When a boron-for-silicon substitution in γ-Y<sub>2</sub>Si<sub>2</sub>O<sub>7</sub> [#14] (site fraction 1/8) is calculated with r2SCAN, the cell parameter a is 4.665 Å, the cell parameter along the b axis is 10.82 Å, the unit-cell parameter c is 5.572 Å, the ⟨d<sub>NN</sub>⟩ (dopant site, 4-fold coordination) is 1.477 Å and the volume change per atom is -1.412 %.
When a tungsten-for-scandium substitution in ScFe<sub>4</sub>Ga [#216] (site fraction 1/4) is calculated with r2SCAN, the cell parameter a is 6.849 Å, the ⟨d<sub>NN</sub>⟩ (dopant site, 16-fold coordination) is 2.837 Å and the volume change per atom is -3.110 %.
When an indium-for-lead substitution (site 1 of 2) in Pb<sub>3</sub>SnO<sub>6</sub> [#148] (8.33% In-doped) is calculated with r2SCAN, the cell parameter a is 5.912 Å, the unit-cell parameter c is 14.15 Å, the ⟨d<sub>NN</sub>⟩ (dopant site, 6-fold coordination) is 2.184 Å and the volume change per atom is -0.920 %.
We ran r2SCAN on a bromine-for-sulfur substitution in Cs<sub>2</sub>TaSI<sub>5</sub> [#107] (site fraction 1/4) and found that its cell parameter a is 8.169 Å, its unit-cell parameter c is 11.63 Å, its mean dopant–nearest-neighbour distance is 2.546 Å and its volume change per atom is 0.384 %.
We ran r2SCAN on Sc<sub>3</sub>CoGa<sub>3</sub>Sn<sub>2</sub> [#189] and found that its cell parameter a is 6.976 Å, its unit-cell parameter c is 4.045 Å, its density ρ is 6.237 g/cm^3, its average nearest-neighbor distance is 2.615 Å and its minimum interatomic distance is 2.548 Å.
We ran HSE06 on a manganese-for-iron substitution in FeAsO<sub>4</sub> [#2] (site fraction 1/10) and found that its cell parameter a is 5.420 Å, its cell parameter along the b axis is 5.499 Å, its unit-cell parameter c is 6.502 Å, its ⟨d<sub>NN</sub>⟩ (dopant site, 5-fold coordination) is 1.938 Å and its volume change per atom is -0.559 %.
We ran r2SCAN on a tantalum-for-niobium substitution in NbRh [#123] (site fraction 1/16) and found that its cell parameter a is 2.856 Å, its unit-cell parameter c is 3.835 Å, its ⟨d<sub>NN</sub>⟩ (dopant site, 12-fold coordination) is 2.812 Å and its volume change per atom is 0.049 %.
When a hafnium-for-yttrium substitution in a sheet of Y<sub>2</sub>CI<sub>2</sub> (site fraction 1/14) is calculated with r2SCAN, the cell parameter a is 3.853 Å, the vertical distance between the top and bottom atoms is 6.991 Å, the ⟨d<sub>NN</sub>⟩ (dopant site, 3-fold coordination) is 2.289 Å and the ΔA<sub>atom</sub>/A<sub>atom</sub> is -1.196 %.
When Ta<sub>5</sub>Mo<sub>3</sub> [#25] is calculated with r2SCAN, the cell parameter a is 3.215 Å, the cell parameter along the b axis is 6.452 Å and the unit-cell parameter c is 6.561 Å.
We ran r2SCAN on Ti<sub>2</sub>FeIr<sub>2</sub>PdAl<sub>2</sub> [#115] and found that its cell parameter a is 4.242 Å and its unit-cell parameter c is 6.219 Å.
When a bromine-for-sulfur substitution (site 1 of 4) in hexagonal ZnIn<sub>2</sub>S<sub>4</sub> [#164] (site fraction 1/24) is calculated with r²SCAN+D3(BJ), the cell parameter a is 3.906 Å, the unit-cell parameter c is 24.81 Å, the ⟨d<sub>NN</sub>⟩ (dopant site, 3-fold coordination) is 2.840 Å and the volume change per atom is 1.365 %.
We ran PBEsol on CuBiS<sub>2</sub> [#43] and found that its cell parameter a is 7.616 Å, its cell parameter along the b axis is 9.664 Å, its unit-cell parameter c is 9.204 Å, its density ρ is 6.601 g/cm^3, its average nearest-neighbor distance is 2.358 Å and its minimum interatomic distance is 2.265 Å. Measurements on CuBiS2 (emplectite, Pnma) find a density of 6.38 g/cm³ (298 K).